Calculated properties

We ran HSE06 on r²SCAN geometries on an O atom (bonded to 2 In and 1 Ga; 3.82 Å from the defect) at interstitial H (charge -1; as H on metal; nearest metals In at 1.8 Å, In at 1.8 Å, Ga at 2.7 Å, Ga at 3.1 Å and In at 3.2 Å) in amorphous InGaZnO4 (remark: such values missed their lab check; a learned potential made the glass; usually not the lowest form at this charge) and found that its nuclear quadrupole coupling constant C_Q of ¹⁷O is 3.98 MHz.